the Bi2GeTe4 (0001) (R-3m)/CdS (111)A (F-43m) interface was studied in r2SCAN+rVV10, where its ideal work of separation equals 0.371 J/m^2, its minimum distance across the interface d_min equals 3.18 Å and its interface dipole potential step ΔV equals -0.434 eV.
the BaHI (001) (P4/nmm)/MoSe2 (0001) (P6_3/mmc) interface was studied in r2SCAN+rVV10, where its ideal work of separation equals 0.211 J/m^2, its minimum distance across the interface d_min equals 3.67 Å and its interface dipole potential step ΔV equals -0.0511 eV.